DFT results

When YCuOSe in P4/nmm is calculated with hybrid DFT (HSE06), the magnetic moment is 0.0 μB/atom.

We ran DFT (r2SCAN) on CuHg$_2$AlS$_4$ in I-4 and found that its volume is 22 Å³/atom.